Computed values

MS2 predicts that tetragonal LaMg2Cu2 in I4/mmm has an average DOS within approximately ±0.2 eV of the Fermi level of 0.661 states/eV per atom.
MACE-MPA-0 (machine-learned potential) gives rhombohedral KGaH in R-3m a Hill-averaged shear modulus GH of 12.31 GPa, a VRH-averaged elastic modulus E of 30.69 GPa, an elastic constant C11 of 42.57 GPa, an elastic constant C12 of 12.73 GPa, an elastic constant C13 of 13.00 GPa and an elastic constant C33 of 24.92 GPa.